| formula | case | theory | remark | initial-state Ga 1s binding-energy shift (relative to its element's mean in the defect-free film) [eV] | initial-state Ga 1s binding-energy shift (relative to the same atom without the defect) [eV] |
|---|---|---|---|---|---|
| low-density non-crystalline InGaZnO4 (mass density 5.53 g/cm³) | Ga atom (bonded to 4 O; 3.51 Å from the defect) at an O vacancy holding one H (charge -1; as H on metal; the missing O was bonded to 4 In; nearest metals In at 1.9 Å, In at 2.0 Å, In at 2.5 Å, In at 2.7 Å and Ga at 3.6 Å) | r2SCAN | not checked against measurements; a learned potential made the glass; metals trap two of the electrons, and in HSE06 such forms are almost never as stable as charge +1; includes a lasting rearrangement of the glass; without the cell's charged background, about 0.2 eV higher per unit of positive charge; with the core hole its sign may differ | -0.17 | -0.02 |